At the r2SCAN+rVV10 with dielectric-dependent hybrid r2SCAN band edges level, I-42d CdSnP2(110) on P-4m2 InGaAs2(100) [zincblende (110)] (remark: not checked against measurements) shows a hole barrier from CdSnP₂ into InGaAs₂ of -0.45 eV and an electron barrier from InGaAs₂ into CdSnP₂ of 0.25 eV.
Measurements on the interface of AlAs with GaAs find a valence band offset of 0.45 eV (GaAs's edge is the higher, summary of experimental conduction and valence offsets). Measurements on the interface of GaAs with AlAs find a conduction band offset of 0.29 eV (AlAs's edge is the higher, 300 K). According to HSE06 + spin-orbit coupling, AlAs/GaAs on GaAs(001) has an electron barrier from AlAs into GaAs of -0.080 eV, a hole barrier from AlAs into GaAs of -0.587 eV, a computed band gap of AlAs of 1.971 eV and a computed band gap of GaAs of 1.304 eV.
At the dielectric-dependent PBE0 level, amorphous Hf0.8Sr0.2O1.1N0.47 on GaN (remark: a learned potential made the glass) shows a computed insulator band gap of 4.407 eV.
According to a dielectric-dependent hybrid + spin-orbit coupling, the interface of BaₓSr₁₋ₓHfO₃ (x = 0.5) with Y₀.₅Bi₀.₅Sc₀.₂₅Lu₀.₇₅O₃ on Y₀.₅Bi₀.₅Sc₀.₂₅Lu₀.₇₅O₃(001) (remark: this method failed a lab check: barrier for electrons) has an electron barrier from Ba₀.₅Sr₀.₅HfO₃ into Y₀.₅Bi₀.₅Sc₀.₂₅Lu₀.₇₅O₃ of -0.317 eV.
At the r2SCAN+rVV10 level, cubic TmIn₃ (100) deposited on tetragonal Cr₅B₃ (112) shows a work of separation per unit area of 3.20 J m⁻², a shortest nearest-neighbour distance across the interface of 2.40 angstrom and a contact potential difference Φ(TmIn₃) − Φ(Cr₅B₃) of -1.37 eV.
At the r2SCAN with HSE06 band edges level, ScGe on diamond(001) (remark: this method failed its lab check) shows an E_c − E_F at the interface of 3.86 eV and an E_F − E_v at the interface of 1.43 eV.
At the r2SCAN+rVV10 level, Pm-3m SrTiO3(100) on P63/mmc SrCuAs(10-10) shows a work of separation per unit area of 0.80 J m⁻², a shortest nearest-neighbour distance across the interface of 1.97 angstrom and a potential step due to the interface dipole of 0.22 eV.
According to r2SCAN meta-GGA, Ta₂Co/AlN (101̄0) has an areal energy density of the interface of 2.51 J m⁻².
According to r2SCAN+rVV10, monolayer PdSe₂ stacked on monolayer MoSe₂ has an interlayer binding energy of 16.15 meV/Å², a vertical distance between the layers of 3.354 angstrom and an interface dipole barrier of 0.029 eV.
At the HSE06 + spin-orbit coupling level, the interface of GaAs₁₋ₓSbₓ (x = 0.375) with Al₀.₈₁₂₅Ga₀.₁₈₇₅As₀.₆₂₅Sb₀.₃₇₅ on InP(001) shows an electron barrier from GaAs₀.₆₂₅Sb₀.₃₇₅ into Al₀.₈₁₂₅Ga₀.₁₈₇₅As₀.₆₂₅Sb₀.₃₇₅ of 0.491 eV, a hole barrier from GaAs₀.₆₂₅Sb₀.₃₇₅ into Al₀.₈₁₂₅Ga₀.₁₈₇₅As₀.₆₂₅Sb₀.₃₇₅ of 0.394 eV, a computed band gap of GaAs₀.₆₂₅Sb₀.₃₇₅ of 0.637 eV and a computed band gap of Al₀.₈₁₂₅Ga₀.₁₈₇₅As₀.₆₂₅Sb₀.₃₇₅ of 1.522 eV.
At the r2SCAN meta-GGA level, HfNi₂Ga/CdS (0001) shows an areal energy density of the interface of -1.11 J m⁻².
At the r2SCAN+rVV10 level, P-3m1 ZrTe2(0001) on P42/nmc HfO2(101) shows a shortest nearest-neighbour distance across the interface of 3.26 angstrom and a potential step due to the interface dipole of -0.06 eV.
At the r2SCAN+rVV10 level, the β-silicon nitride-structured Si₃N₄ (101̄0)–Zr (0001) interface (remark: this method failed its lab check) shows an interface separation energy of 3.54 J m⁻² and an effective work of adhesion min(W_sep, 2γ_metal) of 3.54 J m⁻².
At the r2SCAN+rVV10 with HSE06 band edges level, Pm-3m VTc(110) on Aea2 Si2CN4(100) (remark: this method failed a lab check: a barrier's change between two metals on one substrate) shows an E_c − E_F at the interface of 3.03 eV and an E_F − E_v at the interface of 2.74 eV.
According to r2SCAN+rVV10, tetragonal Ga₂AsP (100) [zincblende (110)] deposited on cubic YNiBi (110) has a work of separation per unit area of 1.44 J m⁻², a shortest nearest-neighbour distance across the interface of 2.27 angstrom and a potential step due to the interface dipole of 1.02 eV.
At the r2SCAN+rVV10 level, monolayer WTeSe stacked on monolayer MoTeSe shows an interlayer binding energy of 17.54 meV/Å², a vertical distance between the layers of 3.504 angstrom and an interface dipole barrier of -0.05 eV.
According to r2SCAN meta-GGA, Sn in place of Si at the interface of C49-TiSi2(131) on Si(111) (1.3×10¹⁴ per cm²) (remark: a nearly equal site gives another shift; an idealized interface; this method failed its lab check) has a solute segregation energy ΔE_seg referenced to a bulk-like site in Si of -0.38 eV, a segregation energy referenced to the C49-TiSi₂ interior (negative favours the interface) of -1.08 eV, an energy of the impurity in bulk C49-TiSi₂ with respect to bulk silicon of 0.70 eV and a ΔΦ_Bn (doped − undoped) of -0.16 eV.
According to r2SCAN+rVV10, orthorhombic YCrO₃ (110) deposited on rhombohedral MgCN₂ (011̄2) has a work of separation per unit area of 0.96 J m⁻², a shortest nearest-neighbour distance across the interface of 2.01 angstrom and a potential step due to the interface dipole of 0.31 eV.
According to r2SCAN meta-GGA, AlTi on amorphous HfO2 (remark: a learned potential made the glass) has a work function of the metal surface exposed by separating the interface of 3.808 eV and a work of adhesion W_ad for rigid separation of 2.503 J m⁻².
At the r2SCAN+rVV10 level, tetragonal Rb₂CaH₄ (001) deposited on cubic Si (100) shows a work of separation per unit area of 0.68 J m⁻², a shortest nearest-neighbour distance across the interface of 1.54 angstrom and a potential step due to the interface dipole of -2.48 eV.
According to r2SCAN with HSE06 band edges, Cu₂Sb/O-terminated diamond (110) (remark: this method failed its lab check) has an E_c − E_F at the interface of 4.06 eV and an E_F − E_v at the interface of 1.24 eV.
At the r2SCAN+rVV10 level, the YF₃ (111)–Na (110) interface shows an interface distance d_int of 1.31 angstrom.
At the r2SCAN+rVV10 level, Pmmn CuTe(001) on R-3m GaGeTe(0001) (remark: this method failed a lab check: work of separation) shows a work of separation per unit area of 0.24 J m⁻².
In the lab, Dy on GaAs shows a Schottky barrier for electrons of 0.85 eV (single crystal, (100) face, n-type, I-V). At the r2SCAN with HSE06 band edges level, Dy/GaAs (110) (remark: this method failed a lab check: a barrier's change between two contacts on one III–V crystal; this method failed a lab check: a barrier's change between two nitrides or other such compounds on Si or Ge; 4f levels left out) shows an E_c − E_F at the interface of 0.55 eV and an E_F − E_v at the interface of 0.67 eV.
At the r2SCAN meta-GGA level, YNi on diamond(001) shows an areal energy density of the interface of 2.47 J m⁻².
At the r2SCAN+rVV10 with HSE06 band edges level, the monoclinic HgCdO₂ (100)/trigonal CaZn₂As₂ (0001) interface shows a hole barrier from HgCdO₂ into CaZn₂As₂ of -1.98 eV and an electron barrier from CaZn₂As₂ into HgCdO₂ of -1.34 eV.
At the r2SCAN+rVV10 with HSE06 band edges level, C2/c YNbO4(22-1) on P-3m1 ZrSe2(0001) shows a hole barrier from YNbO₄ into ZrSe₂ of -2.64 eV and an electron barrier from ZrSe₂ into YNbO₄ of 1.70 eV.
According to r2SCAN+rVV10, the Si-ended V₃Si (111)–Ag (001) interface has an interface separation energy of 2.48 J m⁻², an effective work of adhesion min(W_sep, 2γ_metal) of 2.48 J m⁻², a contact angle (CA) of 23 ° and an interface distance d_int of 1.60 angstrom.
According to r2SCAN meta-GGA, TaB₂/diamond (110) has an areal energy density of the interface of 3.90 J m⁻².
At the r2SCAN meta-GGA level, a Ni₃Be/a-HfO₂ stack (remark: a learned potential made the glass) shows a work function of the metal surface exposed by separating the interface of 4.384 eV and a work of adhesion W_ad for rigid separation of 2.480 J m⁻².
At the r2SCAN+rVV10 with dielectric-dependent hybrid r2SCAN band edges level, the tetragonal AlInAs₂ (100) [zincblende (110)]/tetragonal InGaP₂ (112) [zincblende (110)] interface, coincidence cell 4 (remark: not checked against measurements) shows a hole barrier from AlInAs₂ into InGaP₂ of 0.26 eV and an electron barrier from InGaP₂ into AlInAs₂ of -0.04 eV.
At the r2SCAN with HSE06 band edges level, NbN/diamond (110) (remark: this method failed its lab check) shows an E_c − E_F at the interface of 4.03 eV and an E_F − E_v at the interface of 1.26 eV.